Calculated properties

clean (110) surface of GaSb, reaction Ga(CH3)3(g) → Ga(CH3)2* + CH3* (dissociative adsorption; Ga(CH3)2 goes to the Sb atom and CH3 to the Ga atom) at two bonded surface atoms (bare Ga and bare Sb), surface supercell of 1.58 nm² | HSE06-D3(BJ)//r2SCAN+rVV10 (remark: not checked against measurements) | adsorption energy before reaction, E(adsorbed) − E(separated) -1.06 eV | energy change on going from the separated reactants to the product -1.50 eV
TiN(100) with one Ti at 0.2 Å depth replaced by Ag, off-site relaxation of Ag | rev-vdW-DF2 | height h of Ag above the top atoms of the bare surface 0.80 Å | displacement Δr of Ag from its nominal lattice site 0.97 Å | shortest d(Ag–N) 2.37 Å | AIM atomic charge q_Ag 0.48 e | maximum host-atom displacement 0.11 Å
antipolar o-HfO2 (Pbca) with 3.12% of cation sites occupied by Ba and 3.12% by W, cell and ions relaxed to zero stress, single Hf30BaWO64 SQS cell | LDA (remark: not checked against measurements) | shortest edge length of the pseudo-cubic unit cell 4.970 Å | intermediate pseudo-cubic cell parameter 5.021 Å | longest pseudocubic axis 5.191 Å
reaction Rh(acac)(cod)* → Rh(cyclo[CH2CH2CHCHCH2CHCHCH])(acac)* + H* on Rh(111) precovered with 7.6 O per nm², 1.57 nm² cell, acac: acetylacetonate, cod: 1,5-cyclooctadiene | harmonic transition-state theory on optB88-vdW//rev-vdW-DF2 (remark: the same calculation in rev-vdW-DF2 missed its lab check on clean surfaces' barriers; the layer rearranges into a higher form than its reference, and a lower one may exist; the layer has a lower arrangement that the search missed; the search may have missed a lower arrangement of the layer; may be too fast, as any rise to the separated fragments isn't counted) | log₁₀ of the forward rate constant kf (s⁻¹) at 200 °C -4.3 | log₁₀ of the forward rate constant kf (s⁻¹) at 300 °C -1.4 | log₁₀ of the forward rate constant kf (s⁻¹) at 400 °C 0.8
zinc-blende GaAs (F-43m), Pt on Ga's site, charge 0, spin 3/2, about Td symmetry, nucleus: As with 4 Ga at 2.45 to 2.46 Å, 6.18 Å from the atom with the most spin, mean of 12 alike | DD-PBE0 on HSE06 geometries (remark: the ground state is unsure) | CQ(⁷⁵As) 5.79 MHz | atomic spin population (Voronoi partitioning) 0.032 electrons
amorphous InGaZnO4 of low density (5.24 g/cm³), O atom (of a hydroxyl; neighbours Ga at 1.96 Å (which has 4 O), Zn at 2.04 Å (5 O), In at 2.52 Å (6 O); H at 0.984 Å; 0.98 Å from the defect) at interstitial H (charge +1; as a hydroxyl; nearest metals Ga at 2.4 Å, Zn at 2.5 Å, In at 2.9 Å, Zn at 2.9 Å and Zn at 3.0 Å), 1 eV broadening, energy scale calibrated to ZnO's measured peak | r2SCAN with half a core hole (remark: not checked against measurements; a learned potential made the glass; includes a lasting rearrangement of the glass) | maximum cross section σ_max of the sole O K-edge absorption peak 1.65 Mb
MoCl5 on hydroxyl-covered β-Ga2O3(010), terminal OH density 5.8 nm⁻², bridging OH density 5.8 nm⁻², adsorbed without dissociation, 0.73/nm² | rev-vdW-DF2//r2SCAN+rVV10 (remark: not checked against measurements; at best metastable, as a reacted form is lower in r2SCAN+rVV10; a bond of the surface opens) | binding energy to the surface (negative if bound) -1.91 eV
amorphous oxide with a metal composition of In:Ga:Zn = 2:1:3, Zn atom (neighbours O at 1.92, 1.96 and 1.99 Å; H at 1.65 Å; nearest metal Zn at 2.59 Å; 1.65 Å from the defect) at interstitial H (charge -1; as H on metal; nearest metals Zn at 1.6 Å, Zn at 1.7 Å, Ga at 2.5 Å, Zn at 2.5 Å and Ga at 3.0 Å) | LAK on r2SCAN geometries (remark: such values missed their lab check; a learned potential made the glass; usually not the lowest form at this charge) | zinc-67 quadrupolar coupling C_Q 18.7 MHz | EFG asymmetry parameter η 0.42
zinc-blende Ge0.5Si0.5, C in an interstitial position (C_i), ordered structure, charge state +1, 1 unpaired electron, free-carrier scattering neglected | HSE06 (partly with r2SCAN force constants) + T-matrix and Boltzmann transport (remark: the same calculation in r2SCAN missed its lab check on dopants that give free carriers; leaves out scattering by the defect's spin or reorientation; from a small supercell, whose images affect the defect strongly; the real, disordered material conducts heat much less well) | defect concentration nd that lowers κL by 10% at 300 K 1.9e+18 cm⁻³ | defect concentration nd that lowers κL by 50% at 300 K 4e+19 cm⁻³
Mo(NH2)I4* → Mo(HI)(NH)I3* on the Mo/N-terminated β-Mo2N(001) surface | harmonic transition-state theory on RPBE//rev-vdW-DF2 (remark: close to its periodic image, so may depend on the cell's size; only an estimate, as no saddle converged) | log₁₀ of the forward rate constant kf (s⁻¹) at 200 °C -1.0 | log₁₀ of the forward rate constant kf (s⁻¹) at 300 °C 1.8 | log₁₀ of the forward rate constant kf (s⁻¹) at 400 °C 3.8
ordered Mg0.75Cd0.25Te (P-43m), Cu replacing Mg (Cu_Mg), ordered alloy, chemical potentials referenced to the elemental phases | HSE (remark: not checked against measurements) | formation energy for EF in the middle of the band gap 1.95 eV | energetically most favorable charge state, Fermi level halfway between VBM and CBM -1 e | formation energy at the VBM for charge state +1 2.54 eV | formation energy at the VBM for charge state 0 2.60 eV | formation energy at the VBM for charge state -1 3.33 eV
Al3Zr (zirconium trialuminide) (I4/mmm), isolated [110] nanowire with a diameter of 0.96 nm, made, D0₂₃ structure, 24 atoms per repeat unit, composition Al18Zr6, 300 K, current along the wire axis | r²SCAN (remark: not checked against measurements; magnetic here, unlike the bulk, perhaps spuriously; functionals differ widely on its moments; another spin state competes) | Sharvin conductance 2.08 G₀ | ballistic conductance per unit area 0.220 ×10¹⁵ S/m² | conductance per unit cross section relative to bulk in the ballistic limit 0.513 | conductivity ratio σ/σ_bulk assuming equal, constant relaxation times 0.157 | majority-spin fraction of the ballistic conductance 91 %